| Formula | Space group | Case | Method | Remark | Result |
|---|---|---|---|---|---|
| CdF₂(111) | - | reaction Cd* + 2 F* + SiI4(g) → Cd vacancy + CdFI(g) + SiFI3(g) at a top Cd atom (originally bonded to 7 F), periodic surface cell, 1.50 nm² in area | rev-vdW-DF2//r²SCAN+rVV10 | r2SCAN+rVV10 missed its lab check on which materials etch | overall reaction energy per atom removed 2.08 eV |
| regular Si–O bond near the SiO₂/Al₀.₂₅Ga₀.₇₅N interface on the polar faces | - | 1.4 Å into the amorphous SiO2 from interface 2, the N face, (000-1), of Al0.25Ga0.75N against SiO2, total charge 0, reaction: Si-O + H2 → Si-H + H-O | RPBE + transition-state theory with a kT/h prefactor | one path at one site in one model; the bonds that change differ from those named; the reactants have a lower arrangement; not checked against measurements | log10 of the zero-point-corrected forward rate per second (at 125 °C) -27.4; log10 of the zero-point-corrected forward rate per second (at 400 °C) -10.7 |
| a-InZnO (In:Zn = 2:1) | - | O atom (bonded to 4 In; 2.81 Å from the defect) at an O vacancy (charge +2; the missing O was bonded to 3 In; nearest metals In at 2.3 Å, In at 2.3 Å, In at 2.4 Å, Zn at 3.1 Å and In at 3.6 Å) | HSE06 on r²SCAN geometries | such values missed their lab check; a learned potential made the glass | quadrupole coupling C_Q of ¹⁷O 1.68 MHz |
| ordered Hf₀.₅Zr₀.₅O₂ | Pc, #7 | Al incorporated on the Hf sublattice complexed with Al incorporated on the Hf sublattice (AlHf–AlHf), polar orthorhombic phase, Hf and Zr in alternate (001) planes, charge -1, spin 1/2, about C1 symmetry, nucleus: O with 1 Al at 2.03 Å, 1 Hf at 2.05 Å, 1 Zr at 2.18 Å and 1 O at 2.24 Å, 2.24 Å from the atom with the most spin | HSE06 | this charge is never the stable one | isotropic ¹⁷O hyperfine coupling a -63.8 MHz; axial ¹⁷O hyperfine coupling b (A∥ = a + 2b) -38.8 MHz; quadrupole coupling eQVzz/h of ¹⁷O -2.61 MHz; field-gradient asymmetry η 0.46; net spin on the atom (in its Voronoi cell) 0.232 electrons; net s spin on the atom (in its PAW sphere) 0.009 electrons |
| bixbyite In2O3 | Ia-3 | Ti on In's site next to a vacancy of In, on the In site with 6 O neighbours at a mean 2.18 Å and the In site with 6 O neighbours at a mean 2.19 Å, net spin 2 μB at charge +2 and 1 μB at charge +1 | DD-r²SCAN | the same atoms are lower as another defect; the host also self-traps holes; from an extrapolated curve; such barriers missed their lab check, and real ones can be far lower | classical capture barrier from the configuration-coordinate curves (hole capture at charge +1) 0.00 eV |
| a-InGaO (In:Ga = 3:1) | - | O atom (bonded to 2 In and 1 Ga; 2.54 Å from the defect) at interstitial H (charge +1; as a hydroxyl; nearest metals In at 2.6 Å, Ga at 2.6 Å, Ga at 2.7 Å, In at 2.9 Å and In at 2.9 Å) | r2SCAN | such values missed their lab check; a learned potential made the glass | quadrupole coupling C_Q of ¹⁷O 3.59 MHz; field-gradient asymmetry η 0.28 |
| wurtzite Al₀.₆₇Sc₀.₃₃N(0001) film sandwiched between two Pt(111) electrodes under short-circuit boundary conditions | - | 8 cation planes thick, ordered alloy with zigzag chains of the rarer cation, fcc Pt strained to fit the film, abrupt single-domain model, with 1 N removed and 1 O added for each outermost cation at its top interface, polarized toward the top interface | r²SCAN+rVV10 | not checked against measurements; includes any change in the interface's reconstruction | energy change from the stoichiometric interface (relative to N2 and O2 at 0 K, uncorrected) -3.10 eV per N replaced |
| Si dangling bond (backed by two O and one Si) with added Br near the interface of SiO2 on Si(001) (model 2) | - | within non-crystalline SiO₂, 0.9 Å from interface no. 1 | r2SCAN | one site in one model; the defect moves or rebonds away from this site; the site was built around H, so may be tight; a lower structure may be missing; its depth differs with its charge; not checked against measurements | binding energy (positive if bound) relative to a free Br atom (Fermi level at the VBM of Si) 2.22 eV; binding energy (positive if bound) relative to a free Br atom (Fermi level at mid-gap of Si) 2.60 eV; binding energy (positive if bound) relative to a free Br atom (Fermi level at the CBM of Si) 2.98 eV |
| bare SnO₂(110) in the rutile structure | - | ordered monolayer of the thiol C6H5F9S (R-SH → RS* + H*, R = 1H,1H,2H,2H-perfluorohexyl, H* on a surface anion), molecules packed at 1.86 per nm², 2 to a cell | BEEF-vdW on rev-vdW-DF2 geometries | not checked against measurements; sensitive to the slab's thickness | reaction energy per molecule (from the uncoated surface and the gas, negative if favourable) -1.99 eV |
| zircon-type ZrSiO₄ | - | vacant O site complexed with a vacant O site (VO–VO), charge -3, spin 1/2, about C1 symmetry, nucleus: Zr with 6 O at 2.13 to 2.72 Å and 1 Zr at 3.09 Å, 3.09 Å from the atom with the most spin | HSE06 | hardly checked against measurements for such a metal; much of the isotropic part may be the PAW potential's error; the isotropic part is numerically unsure by about 3 MHz; the orbital term is left out, and may be large; the isotropic part lacks core polarization | isotropic ⁹¹Zr hyperfine coupling a -34.0 MHz |
| CH₃CH₂OH* → CH₃CHOH* + H* on Rh(111) already carrying 3.0 × 10¹⁴ CH₂CHCH₂/cm² | - | slab area 1.01 × 10⁻¹⁴ cm² per cell | harmonic transition-state theory on RPBE//rev-vdW-DF2 | - | log10 of the backward rate constant in s⁻¹ (300 °C, per site at unit coverages) 8.7 |
| tetragonal (P42/nmc) ZrO2 with Si on 6.25% of the cation sites and Ti on 6.25% of the cation sites | - | stress-free, one quasi-random Zr28Si2Ti2O64 cell | LDA | the same calculation in r2SCAN+rVV10 missed its lab check; the monoclinic phase is strongly distorted | energy relative to the monoclinic phase -15.1 meV per formula unit |
| adsorbed F atom on O-precovered Ru(0001), O precoverage 3.9 × 10¹⁴ cm⁻² | - | slab area 1.02 × 10⁻¹⁴ cm² per cell | RPBE//rev-vdW-DF2 | the same calculation in rev-vdW-DF2 missed its lab check on clean surfaces | adsorption energy (negative if bound) -3.69 eV; change in adsorption energy from the clean surface (positive if weaker) 0.05 eV |
| a bilayer of ZrSSe (S-Zr-Se from the bottom) on GaSe in AbbA CaB stacking | - | sites lettered from the bottom, anions in capitals, strained to a common lattice | HSE06-D3(BJ) on r²SCAN+rVV10 geometries | not checked against measurements | electrostatic potential step (vacuum above minus below) -46.3 mV |
| interstitial H near the interface of orthorhombic HfO2(100) on amorphous SiO2 | - | 1.9 Å into the amorphous SiO2 from interface 1, bonded to 1 O at charge +1, bonded to 1 Si at charge -1 | TASK | one site in one model; a metastable level in HSE06; the H stays a proton, with its electrons on the stack's own atoms; its depth differs with its charge; the same calculation in HSE06 missed its lab check | transition level above valence band of orthorhombic HfO2 (0/-1) 1.71 eV |
| amorphous 1:1:4 indium-gallium-zinc oxide | - | Ga atom (bonded to 4 O; 3.94 Å from the defect) at an O vacancy with one H 3.0 Å away (charge -1; as H on metal; the missing O was bonded to 1 In and 2 Zn; the metals nearest to the vacant site are In at 1.5 Å, Zn at 1.7 Å, Zn at 2.6 Å, Ga at 3.1 Å and Zn at 3.1 Å) | r2SCAN | not checked against measurements; a learned potential made the glass; metals trap two of the electrons, and in HSE06 such forms are almost never as stable as charge +1; without the cell's charged background, about 0.2 eV higher per unit of positive charge; with the core hole its sign may differ | initial-state Ga 1s binding-energy shift (relative to its element's mean in the defect-free film) 0.39 eV; initial-state Ga 1s binding-energy shift (relative to the same atom without the defect) -0.38 eV |
| interstitial F in amorphous Ga-Zn oxide (Ga:Zn = 1:1) | - | charge -1, as a fluoride ion, with F bonded to Zn at 2.07 Å, Zn at 2.11 Å, Zn at 2.27 Å | r2SCAN | a learned potential made the glass | highest harmonic wavenumber of the defect's atoms, with the host held 313 cm-1; Bader charge of that F -0.81 e |
| cubic W | Im-3m, #229 | Mn_W at the 71° mixed 1/2⟨111⟩ dislocation, dislocation with b = 1/2⟨111⟩ lying along ⟨111⟩ in the (110) slip plane, defect–image distance 8.2 Å along the line | PBEsol | - | distance from Mn to its nearest atom (in the bulk) 2.71 Å; Löwdin charge of Mn (in the bulk) 0.44 e; Hirshfeld moment of Mn (in the bulk) 1.80 μB |
| TiN(111)/o-Hf₀.₅Zr₀.₅O₂/TiN(111) capacitor with 5.6 excess O atoms/nm² | - | O atom (bonded to 1 Ti at 1.92 Å and 2 Zr at 2.00 to 2.06 Å; 2.5 Å from the defect's centre; 1.9 Å into the orthorhombic Hf0.5Zr0.5O2 from the electrode's outer plane that the polarization points away from) at interstitial N (1.4 Å outside the electrode's outer plane that the polarization points away from) in a stack | LAK ΔSCF on r²SCAN geometries | atoms' shifts narrowly missed their lab check; one small model of the interface; the oxide has a head-to-head domain wall; includes a wider rearrangement of the stack; atoms move off their sites | core-level O 1s binding-energy shift (relative to the same atom without the defect) -1.40 eV |
| clean (110) surface of molybdenum | - | band of the umbrella of CH3 bonded to three Mo (mixed with the antisymmetric deformation of CH3 bonded to three Mo; one mode per cell) at the reacting site after the step AlMe2(OiPr) → AlMe(OiPr)* + Me*, computational cell 1.1 nm² in area | r²SCAN+rVV10 | such values missed their lab check in r2SCAN+rVV10; the product may have lower forms | harmonic wavenumber 1252 cm-1; harmonic wavenumber with D in place of H 925 cm-1 |
| a bilayer of GaSe-type GaInS2 (S-Ga-In-S from the bottom) on HfSe2 midway between AbC AbbA and AbC BccB stacking | - | sites lettered from the bottom, anions in capitals, strained to a common lattice | optB86b-vdW | not checked against measurements; sensitive to the choice of valence shells | energy relative to AbC AbbA stacking 25.78 meV per unit cell; interlayer spacing between the facing atomic planes 3.198 Å |
| surface-fluorinated α-Al₂O₃(0001), 10.2 F nm⁻² | - | ligand transfer F* + HI → I* + HF, which hands I to a top Al atom (originally bonded to 2 O and 2 F), periodic surface cell, 1.37 nm² in area | r²SCAN+rVV10 | not checked against measurements; the starting site has a lower form | adsorption energy before reaction (negative if bound) -0.34 eV; reaction energy (from the separated reactants to the separated products) 0.28 eV; reaction energy (from the separated reactants to the adsorbed products, before desorption) 0.04 eV; desorption energy of the gaseous product 0.24 eV |
| monoclinic ZrO₂ | - | N incorporated on the O sublattice complexed with Y incorporated on the Zr sublattice (NO–YZr), charge +1, spin 1/2, on the O site with 3 Zr at a mean 2.09 Å, about C1 symmetry, nucleus: N with 1 O at 1.38 Å, 2 Zr at 2.17 to 2.28 Å and 1 Y at 3.02 Å, part of the defect and with the most spin | r²SCAN on HSE06 geometries | in a test radical the isotropic part was over 25% off the all-electron value | isotropic ¹⁴N hyperfine coupling a 56.5 MHz; axial ¹⁴N hyperfine coupling b (A∥ = a + 2b) 40.0 MHz |
| cubic Cu | Fm-3m, #225 | Br randomly substituted for Cu, concentration of 5.8 per 100 host sites | PBEsol | - | density of states at the Fermi level 0.29 states/(eV atom) |
| cubic BAs | - | C incorporated on the As sublattice complexed with an interstitial H atom (C_{As}–Hᵢ), charge 0, C3v symmetry, local vibrational mode: the highest of 9, mainly a stretch of C-H | HSE06 at r²SCAN's lattice | rough, as the stretch pulls hard on its neighbours | harmonic wavenumber (64-site cell, one k-point) 1936 cm-1 |
| the reaction SiHN(CH3)2* → N(CH3)2* + SiH* on Sc/Si-terminated ScSi(010) (axes c < a < b) | - | - | RPBE//rev-vdW-DF2 | not checked against measurements | reaction energy (each species adsorbed separately) -0.59 eV |
| C2H2 adsorbed on Al-terminated D023-ZrAl3(110) | - | - | detailed balance with unit sticking on r²SCAN+rVV10//rev-vdW-DF2 | the same calculation in rev-vdW-DF2 missed its lab check on binding energies | log10 of the desorption rate constant in s⁻¹ (200 °C) -12.0; log10 of the desorption rate constant in s⁻¹ (300 °C) -6.9; log10 of the desorption rate constant in s⁻¹ (400 °C) -3.3 |
| CH2CHCH2 adsorbed on Si-terminated NiSi2(111) precovered with 15.6 Ni per nm² | - | 1.15 nm² cell | RPBE//rev-vdW-DF2 | the same calculation in rev-vdW-DF2 missed its lab check on clean surfaces | formation energy (against CH4(g) and H2(g)) 3.45 eV; change in adsorption energy from the clean surface (positive if weaker) 0.28 eV |
| addition VOCl₃(g) + SiH₂Cl₂(g) → V(SiH₂ClO)Cl₄(g) | - | - | ωB97X-D3(BJ) | - | activation entropy at 298 K and 1 bar (from separated reactants, singlet path) -173.0 J/(mol K); zero-point contribution to the activation enthalpy (from separated reactants, singlet path) 2.6 kJ/mol |
| hexafluorobutadiene adsorbed on fluorinated anatase TiO2(101), with 5.2 terminal F and 5.2 bridging F per nm² | - | coverage 0.86 × 10¹⁴ cm⁻², molecular state | r²SCAN+rVV10 | the gap nearly closes, so it's sensitive to the cell and method | net Bader charge on the adsorbate 0.09 e; vacuum level shift on adsorption -0.36 eV |
| GaP | - | Cd incorporated on the Ga sublattice complexed with Mg incorporated on the Ga sublattice (CdGa–MgGa), charge -1, spin 1/2, about Cs symmetry, nucleus: Cd with 4 P at 2.48 to 2.52 Å, part of the defect, 2.52 Å from the atom with the most spin | PBEsol on HSE06 geometries | - | net spin on the atom (in its Voronoi cell) 0.036 electrons |
| amorphous In-Ga-Zn oxide (In:Ga:Zn = 2:1:3) | - | O atom (bonded to 1 In, 1 Ga and 1 Zn; 3.98 Å from the defect) at an O vacancy holding one H (charge -1; as H on metal; the missing O was bonded to 1 In and 2 Zn; nearest metals Zn at 1.2 Å, In at 1.8 Å, Zn at 2.0 Å, Zn at 3.2 Å and Zn at 3.3 Å) | r2SCAN | not checked against measurements; a learned potential made the glass; it may ionize in a larger cell; metals trap two of the electrons, and in HSE06 such forms are almost never as stable as charge +1; without the cell's charged background, about 0.2 eV higher per unit of positive charge; with the core hole its sign may differ | initial-state O 1s binding-energy shift (relative to its element's mean in the defect-free film) -0.03 eV; initial-state O 1s binding-energy shift (relative to the same atom without the defect) 0.01 eV |